Calculated properties

Q: What does r2SCAN meta-GGA give for the (221) surface of Zr4SiAs in P4/mcc?
A: The specific surface energy is 2.08 J/m2.

Task: estimate the r2SCAN meta-GGA result for the (10-11) facet of Ni3Pt4 in R3.
Answer: specific surface energy 2.11 J/m2

Task: estimate the r2SCAN meta-GGA result for the (110) facet of AcGaO3 in Pm-3m (remark: may be polar).
Answer: specific surface energy 3.57 J/m2

Task: estimate the r2SCAN meta-GGA result for the (001) surface of Li8Hg in I4/mmm.
Answer: specific surface energy 0.53 J/m2

Q: What does r2SCAN meta-GGA give for the (0001) surface of La3BeAlS7 in P63?
A: The specific surface energy is 0.61 J/m2.

Task: estimate the r2SCAN+rVV10 result for the (10-1) surface of Rb2KGdI6 in C2.
Answer: specific surface energy 0.21 J/m2

Task: estimate the r2SCAN+rVV10 result for the (01-1) facet of ordered Hf0.875Zr0.125O2 in P1.
Answer: specific surface energy 1.67 J/m2

Task: estimate the r2SCAN+rVV10 result for the (102) surface of MgBeSe2 in I-42d.
Answer: specific surface energy 0.62 J/m2

Task: estimate the r2SCAN meta-GGA result for the (10-1) surface of YIn3N4 in Cm.
Answer: specific surface energy 1.38 J/m2

Task: estimate the r2SCAN meta-GGA result for the (010) facet of Ni5YZn7 in Imm2 (treated as non-magnetic).
Answer: specific surface energy 1.52 J/m2

Task: estimate the r2SCAN meta-GGA result for the (103) surface of Nb14S5 in Pnma.
Answer: specific surface energy 1.74 J/m2

Task: estimate the r2SCAN+rVV10 result for the (331) surface of zinc-blende CdTe in F-43m (remark: may be polar).
Answer: specific surface energy 0.49 J/m2

Task: estimate the r2SCAN meta-GGA result for the (130) facet of LaP6Si2 in Cmc21 (remark: may be polar).
Answer: specific surface energy 0.85 J/m2

Q: What does r2SCAN+rVV10 give for the (103) facet of Bi3In4Pb in I4/mcm?
A: The specific surface energy is 0.50 J/m2.

Task: estimate the r2SCAN meta-GGA result for the (311) facet of Hf2Ir in Fd-3m.
Answer: specific surface energy 2.15 J/m2

Task: estimate the r2SCAN+rVV10 result for the (114) facet of Cu2RhZr in I4/mmm.
Answer: specific surface energy 2.32 J/m2

Q: What does r2SCAN meta-GGA give for the (10-2) surface of LiAg7Ga8O16 in P1?
A: The specific surface energy is 1.04 J/m2.

Task: estimate the r2SCAN meta-GGA result for the (103) facet of CuGaS4Zn2 in I-4.
Answer: specific surface energy 0.68 J/m2

Q: What does r2SCAN meta-GGA give for the (010) facet of CaFe2I8 in C2/m?
A: The specific surface energy is 0.03 J/m2.

Q: What does r2SCAN+rVV10 give for the (211) facet of As4In2SnZn in I-42m?
A: The specific surface energy is 0.81 J/m2.

Task: estimate the r2SCAN+rVV10 result for the (001) facet of Ag2HgS3SeSn in P1 (remark: may be polar).
Answer: specific surface energy 0.47 J/m2

Q: What does r2SCAN meta-GGA give for the (10-12) surface of CePdAs in P63/mmc?
A: The specific surface energy is 1.02 J/m2.

Q: What does DFT-LDA give for the (321) surface of W5Si3 in I4/mcm?
A: The specific surface energy is 2.83 J/m2.

Q: What does r2SCAN meta-GGA give for the (10-12) facet of BeNi3Ti2 in P63/mmc?
A: The specific surface energy is 2.33 J/m2.